Calculated properties

solid Rh(C8H13O3)3 (C8H13O3 has SMILES CC([O-])=CC(=O)OC(C)(C)C), molecular crystal, space group P21/c, 4 formula units per primitive cell, hypothetical packing copied from the Fe analogue by rev-vdW-DF2 => ⟨Rh–O⟩ 2.008 Å, closest intermolecular H···H contact 2.02 Å, intermolecular d_min(O···H) 2.48 Å, intermolecular d_min(C···H) 2.76 Å